Simulation summary

Compound	Case	Method	Remark	Force pulling the O back (at 6.41 fs) [eV/Å]	Force pulling the O back (at 12.99 fs) [eV/Å]	Force pulling the O back (at 22.59 fs) [eV/Å]	Force pulling the O back (at 36 fs) [eV/Å]	Force pulling the O back (at 49.25 fs) [eV/Å]	Force pulling the O back (at 69.83 fs) [eV/Å]
chlorinated monoclinic HfO2(-111) with 2.3 terminal and 6.9 bridging Cl per nm²	recoil ejection of O from the surface, kick 50° from the outward normal at a random open azimuth to the O atom, which has 3 O-Hf bonds to the surface and lies 2.20 Å below the highest atom, 1.31 nm² cell at 0 K, one trajectory after a recoil of 14.02 eV	r²SCAN molecular dynamics	may be off, as the trajectory didn't conserve energy well	1.51	5.65	2.72	-0.50	0.96	1.27